Simulation summary

1. CaRh6Si3B in P-6m2: PBEsol logarithmic mean energy of the phonons that couple 19.4 meV, product of λ and the phonons' mean square energy 190 meV²